Calculated properties

## silicon, complex of substitutional S and a Ni interstitial (S_{Si}–Ni_{i}), charge +1, spin 1/2, about C1 symmetry, nucleus: Si with 1 Ni at 2.28 Å and 3 Si at 2.31 to 2.34 Å, 2.28 Å from the atom with the most spin
r2SCAN on HSE06 geometries results
remark: the isotropic part lacks core polarization
²⁹Si a_iso: -43.1 MHz
b(²⁹Si) (A∥ = a + 2b): -21.6 MHz

## bare monoclinic HfO2(-111), F atom (in F3S; bonded to S, and to Hf of the surface; F-S 1.82 Å, F-surface Hf 2.25 Å) of reacted SF4 (split into F3S (on Hf and O) and F (on Hf)), coverage 0.76 per nm²
r2SCAN+rVV10 results
remark: other products may be lower
z coordinate relative to the highest non-hydrogen atom of the slab without adsorbate: 1.2 angstrom

## supported Bi_2 cluster on a single layer of MoTe2, most stable cluster geometry obtained, surface reaction not included
r2SCAN+rVV10 results
remark: this method missed its lab check
energy gain per atom on clustering of isolated adatoms (positive if clustering is favourable): 0.97 eV
adatom detachment energy (one atom, final state an isolated adatom): 1.94 eV
per-atom atomization energy of the supported cluster, to free atoms and the bare surface: 1.34 eV

## InAlP2 (P-4m2) with Se on 6.25% of the P sites (1.4×10²¹ cm⁻³), ordered alloy, periodic array of neutral dopants, at the undoped r2SCAN lattice, no spin-orbit coupling
HSE06 on r2SCAN geometries results
remark: not checked against measurements
energy of the conduction valley at 0.21 along Γ→Z above the CBM, undoped host: 0.135 eV
change in the conduction valley energy at 0.21 of the Γ→Z path relative to the band edge due to doping: -0.004 eV
energy of the R-point conduction-band valley above the conduction-band minimum (undoped host): 0.323 eV
doping-induced change in the R conduction-valley energy relative to the CBM: -0.002 eV

## ruthenium [P63/mmc], atomic bromine adsorbed on the (0001) surface, unreconstructed vicinal (01-19), alternating A/B steps, avg. terrace width 10.5 Å, Br site: hcp at close-packed A step (square microfacet), coordination: 2 Ru (edge) + 1 Ru (terrace), step coverage: 1 Br/8.1 Å
DFT (PBEsol) results
remark: converged only to about 0.04 eV
work-function shift Δφ with respect to the clean surface: -0.06 eV

## fluorinated (-111)-oriented slab of monoclinic ZrO2 with 18.0 × 10¹⁴ fluorine atoms per cm², ligand transfer F* + SOCl2 → Cl* + SOFCl, which hands Cl to a top Zr atom (originally bonded to 5 F and 3 O), cell area 1.33 nm²
rev-vdW-DF2//r2SCAN+rVV10 results
remark: not checked against measurements; other bonds change too; the ligand ends on another atom; the starting site has a lower form; the surface is metastable, as it has a lower form
reaction energy from the separated reactants to the separated products: 0.42 eV

## an O vacancy near the interface of SiO2 on Ge(001), 2.8 Å into the amorphous SiO2 from interface 2, at a site bonded to 2 Si
r2SCAN meta-GGA results
remark: one site in one model; not converged with the cell's size; the same calculation in HSE06 missed its lab check
effective electron correlation energy, U_eff, of the defect in charge state +1: -1.38 eV

## bare wurtzite ZnO(10-10), ordered monolayer of the carboxylic acid C7H6O2 (R-COOH → RCOO* + H*, R = phenyl, H* on a surface anion), 2.98 molecules per nm², 1 per cell
r2SCAN+rVV10 on rev-vdW-DF2 geometries results
remark: this kind of calculation missed its lab check; such changes were mostly too negative
work function change upon coating (vacuum level shift, no band bending): -0.84 eV

## gas-phase reaction TaCl5(PH3) → TaCl5 + PH3
a collision-limit estimate on ωB97M-V//PBE0-D3(BJ) results
remark: not checked against measurements
maximum possible log10 k∞ at 200 °C, k∞ in s⁻¹: 10.5
maximum possible log10 k∞ at 300 °C, k∞ in s⁻¹: 11.6
maximum possible log10 k∞ at 400 °C, k∞ in s⁻¹: 12.4

## bare Al(111) surface, band of the symmetric Si-C stretch of CH3 bonded to Si (one mode per cell) at the reacting site before the step SiMe3* → SiMe2* + Me* (earlier: SiMe3(NMe2) dissociates at its bond to NMe2), simulation cell of 1.1 nm²
rev-vdW-DF2 results
remark: not checked against measurements
surface-normal component of the infrared intensity per cell: 6.5 km/mol

## beta-gallium(III) oxide, K dopant on a Ga site (KGa), charge +1, spin 3/2, on the Ga site with 4 O at a mean 1.84 Å, about C1 symmetry, nucleus: O with 3 Ga at 1.86 to 2.05 Å, 5.41 Å from the atom with the most spin
r2SCAN on HSE06 geometries results
remark: a lower, rearranged state exists
eQV_zz/h at the ¹⁷O nucleus: 1.46 MHz
N↑ − N↓ in the atom's Voronoi cell: 0.233 electrons

## gallium phosphide [F-43m], S_P at the Ga core of the 30° Shockley partial dislocation, Burgers vector 1/6⟨112⟩, line along ⟨110⟩, glide plane (111), core structure: glide set, with its core atoms paired along the line, one defect per 15.4 Å of line
r2SCAN meta-GGA results
shortest interatomic distance to S at the core in charge state +1: 2.39 angstrom
Löwdin Q(S), core site, charge state +1: -0.08 e
distance r from the core center, most stable site, charge state +1: 3.0 angstrom
excess Voronoi volume, in the undecorated dislocation core, of the lowest-energy site for defect charge +1: -0.7 %

## pristine Co(0001), F atom (in F2S; bonded to S; one of 2 alike) of reacted SF4 (split into F2S (on Co) and 2 × F (on Co)), adsorbed at a surface density of 1.19 × 10¹⁴ per cm²
r2SCAN+rVV10 results
remark: other products may be lower
d(F–S): 1.65 angstrom
z coordinate relative to the highest non-hydrogen atom of the slab without adsorbate: 2.9 angstrom

## 4H-silicon carbide [P63mc], Re dopant on a Si site (ReSi), 4H polytype, charge 0, spin 1/2, on the hexagonal site of Si, about Cs symmetry, nucleus: Si with 4 C at 1.88 to 1.90 Å, 3.12 Å from the atom with the most spin, mean of 2 alike
HSE06 hybrid DFT results
remark: a mean over unlike nuclei or directions
N↑ − N↓ in the atom's Voronoi cell: 0.006 electrons
integrated s spin density inside the atomic PAW sphere: 0.001 electrons
atomic p spin population ρ_p (PAW sphere): 0.003 electrons

## hydroxylated α-quartz SiO2(10-10) with 7.6 vicinal silanol groups per nm², surface Si atom (bonded to 3 O, and to O of the adsorbate; 1.2 Å below the adsorbate-free surface's top heavy atom) beside adsorbed atomic O, adsorbed at a surface density of 0.76 × 10¹⁴ per cm²
r2SCAN ΔSCF on r2SCAN+rVV10 geometries results
remark: its lab check passed, but had no case like this; at best metastable, as a reacted form is lower; a bond of the surface opens
BE(Si 2p3/2) relative to E_vac of the surface prior to adsorption (single-line experimental calibration): 108.77 eV
Si 2p3/2 CLS relative to the substrate component: -0.01 eV
initial-state part of BE(Si 2p3/2) − BE(substrate Si 2p3/2): -0.12 eV
final-state (screening) contribution to the Si 2p3/2 binding energy shift from the substrate line: 0.11 eV

## ZrSi2(s) formation via ZrF4(g) + 4/3 Si3H8(g) → ZrSi2(s) + 2 SiF2(g) + 16/3 H2(g)
RPBE//rev-vdW-DF2 results
remark: this method missed its lab check, putting depositions too far uphill
electronic energy change of the reaction, ΔE: 2.53 eV
ΔG at 200 °C with each gas at 1 bar: -0.31 eV
ΔG at 300 °C with each gas at 1 bar: -0.84 eV
ΔG at 400 °C with each gas at 1 bar: -1.38 eV

## silicon vacancy (V_Si) in the vicinity of the Si(001)-Si2N2O interface, 9.0 Å on the Si side of interface 2, site bonded to 4 Si atoms
HSE06 hybrid DFT results
remark: one site in one model; a broken-symmetry spin state
net magnetic moment (spin only) in charge state 0: 0.00 μ_B
shortest Si-Si distance across the vacancy in charge state 0: 2.77 angstrom
maximum on-site spin moment from Hirshfeld partitioning, on Si, charge state 0: 0.46 μ_B

## reaction Sc(N(CH3)2)* + H* → Sc* + HN(CH3)2* on Sc/Si-terminated ScSi(010) (axes c < a < b)
RPBE//rev-vdW-DF2 results
remark: the saddle is only one stage's, and another may be higher; DFT didn't follow the whole path
activation energy relative to the separately adsorbed reactants: 1.81 eV

## cubic BN (F-43m) with O on 1.56% of the N sites (1.3×10²¹ cm⁻³), periodic array of neutral dopants, at the undoped r2SCAN lattice, no spin-orbit coupling
TASK on r2SCAN geometries results
remark: the same calculation in HSE06 missed its lab check
calculated change in E_g on adding as many electrons to the undoped host in jellium: -0.031 eV
electron optical mass in the jellium-doped pure host at equal carrier density: 0.396 mₑ
unscreened ħω_p (undoped host, same electron count, jellium background): 2.15 eV

## pristine Ir(111), ordered monolayer of the phosphonic acid C12H11O3P (R-PO(OH)2 → RPO3H* + ½ H2, R = biphenyl-4-yl), packing density 3.93 molecules/nm², 2 per supercell
r2SCAN+rVV10 on rev-vdW-DF2 geometries results
remark: this kind of calculation missed its lab check; such changes were mostly too negative
ΔΦ: -2.14 eV

## amorphous Nb2O5, reaction Nb-O + HBr → Nb-Br + H-O of one molecule with one Nb-O bond, at one 1.91 Å bond picked as typical, with the attacked Nb bonded to 5 O, and the leaving O to 2 Nb at an angle of 151° to the bond
rev-vdW-DF2 on r2SCAN+rVV10 geometries results
remark: the same calculation in r2SCAN+rVV10 missed its lab check on reaction energies; a learned potential made the glass; other bonds change too; the search is unsure in glasses with a metal; the molecule splits at another bond first; the attacked bond doesn't fully break
reaction energy relative to the gas-phase molecule and the pristine glass (negative = exothermic): 0.00 eV

## copper [Fm-3m], cleavage fracture on a (111) plane decorated with S_Cu substitutional defects, sulfur sheet concentration 18.09/nm², equivalent to 1 in each primitive planar cell, neutral supercell, to be split at an interlayer distance of 2.06 Å, S in the still intact crystal
r2SCAN meta-GGA results
remark: estimated from the stress that remains
expansion perpendicular to the sheet: 0.57 angstrom

## Ge [Fd-3m], cleavage through a sheet of P on Ge sites in the (111) plane, 1.79 P per nm² or 1 per 4 primitive cells of the plane, neutral cell, cut between atomic planes 2.46 Å apart
r2SCAN meta-GGA results
remark: on a k-mesh that may miss the band edges
calculated bandgap at a rigid opening displacement of 0.25 Å: 0.00 eV
calculated bandgap at a rigid opening displacement of 0.45 Å: 0.00 eV
calculated bandgap at a rigid opening displacement of 0.53 Å: 0.00 eV
calculated bandgap at a rigid opening displacement of 0.65 Å: 0.00 eV
calculated bandgap at a rigid opening displacement of 0.9 Å: 0.00 eV
calculated bandgap at a rigid opening displacement of 1.4 Å: 0.00 eV

## TaN [P-6m2], Br migration by the interstitial mechanism, at rest Br takes a site of N and pushes that atom out, at the highest saddle for diffusion along [001], Br next to 3 N and 6 Ta
r2SCAN meta-GGA results
d_min(Br-N): 2.12 angstrom
d_min(Br-Ta): 2.34 angstrom
shortest distance from Br to any N site of the undistorted host lattice: 1.62 angstrom
Br hop length: 1.25 angstrom